Compound; Space group; Case; Method; Remark; Result
tetragonal Mo5Sc; P4/mmm; -; PET-MAD-S 1.6 (machine-learned potential); -; lowest optical phonon at the zone centre (negative if imaginary) 98.47 cm⁻¹
monoclinic Cd2SrRb2S4; C2/m; under biaxial strain of +1% in the (001) plane; r²SCAN; -; "lowest optical phonon at the zone centre (negative if imaginary) 44.65 cm⁻¹; mean electronic relative permittivity 4.042; long-wavelength refractive index (mean over directions) 2.010"
rhombohedral PbLa2CdO6; R3; -; MACE-MPA-0 (machine-learned potential); -; lowest optical phonon at the zone centre (negative if imaginary) 93.01 cm⁻¹
BaPdZn2Si; I4mm; -; r²SCAN; -; lowest optical phonon at the zone centre (negative if imaginary) 78.69 cm⁻¹
La2Co3Ge; R-3m; -; HSE06; -; lowest optical phonon at the zone centre (negative if imaginary) 78.30 cm⁻¹
NiAs-type BaO; P63/mmc; +1.2% uniaxial strain along [1-100]; PBEsol+D3(BJ)+SOC; -; lowest optical phonon at the zone centre (negative if imaginary) 85.98 cm⁻¹
rhombohedral Zn2SiGeSe6; R3; +0.75% [0001] uniaxial strain; r2SCAN+D3(BJ); -; lowest optical phonon at the zone centre (negative if imaginary) 62.57 cm⁻¹
trigonal ordered GaTe0.25S0.75; P3m1; under biaxial strain of -1.5% in the (0001) plane; rVV10; -; lowest optical phonon at the zone centre (negative if imaginary) 19.80 cm⁻¹
Zn4SSeTe2; Amm2; -; r²SCAN; -; lowest optical phonon at the zone centre (negative if imaginary) 46.38 cm⁻¹
cubic ordered Mg0.25Zn0.75Te; P-43m; ε_biax = +3% in the (110) plane, all other strains zero; r²SCAN; -; "lowest optical phonon at the zone centre (negative if imaginary) 59.23 cm⁻¹; mean electronic relative permittivity 7.115; long-wavelength refractive index (mean over directions) 2.667"
orthorhombic Zn2Mg3Au; Amm2; -; LDA; -; lowest optical phonon at the zone centre (negative if imaginary) 89.28 cm⁻¹
tetragonal CuHfSiP; P4/nmm; -; PET-OMAD-S (machine-learned potential); -; lowest optical phonon at the zone centre (negative if imaginary) 88.13 cm⁻¹
cubic AlCuPdRh; F-43m; P = 6 GPa; r²SCAN; -; lowest optical phonon at the zone centre (negative if imaginary) 191.5 cm⁻¹
orthorhombic Ba4SbCl5; Immm; -; PBEsol; -; lowest optical phonon at the zone centre (negative if imaginary) 40.42 cm⁻¹
Sc2CS; R3m; +2% biaxial strain in the (0001) plane; r²SCAN; -; lowest optical phonon at the zone centre (negative if imaginary) 197.7 cm⁻¹
tetragonal AlMn; P4/mmm; -; r²SCAN; doubtful; lowest optical phonon at the zone centre (negative if imaginary) 304.6 cm⁻¹